Simulation summary

Compound; Theory; Work of separation [J/m²]; Shortest distance across the interface [Å]; ΔΦ (MoO2 relative to TaSi2) [eV]
P2_1/c MoO2(010) deposited on P6_422 TaSi2(0001); r2SCAN+rVV10; 2.49; 1.70; 1.86